La2MgSnTe6 [P21/m]; r²SCAN+rVV10; formation energy per atom -1.2 eV/atom
VRh [#141]; DFT (r2SCAN); formation energy per atom -0.3 eV/atom
YRhGaSb3 [#156]; r²SCAN+rVV10; formation energy per atom -0.7 eV/atom
ZnBe2S3 [#119]; r²SCAN+rVV10; formation energy per atom -1.1 eV/atom
ZrSnGe2 [#12]; DFT (r2SCAN); formation energy per atom -0.4 eV/atom
Cu2CSe3 [#3]; r²SCAN+rVV10; formation energy per atom 0.0 eV/atom
InHf3N5 [#12]; DFT (r2SCAN); formation energy per atom -1.3 eV/atom
Hf2Ni5N [Pmma]; DFT (r2SCAN); formation energy per atom -0.7 eV/atom
Cu3AgPO2 [#2]; r²SCAN+rVV10; formation energy per atom -0.8 eV/atom
Mg4NiO5 [I4/m]; r²SCAN+U; formation energy per atom -2.7 eV/atom
TiSn2As4 [P-3m1]; r²SCAN+rVV10; formation energy per atom -0.2 eV/atom
LiZn2ScS4 [#160]; DFT (r2SCAN); formation energy per atom -1.4 eV/atom
MoSe4 [P21]; r²SCAN+rVV10; formation energy per atom -0.4 eV/atom
ScBi3As4 [P3m1]; r²SCAN+rVV10; formation energy per atom -0.4 eV/atom
Mn3Sb2 [P42/mcm]; DFT (r2SCAN); formation energy per atom -0.1 eV/atom
Zn3InGaN4 [#1]; DFT (r2SCAN); formation energy per atom -0.2 eV/atom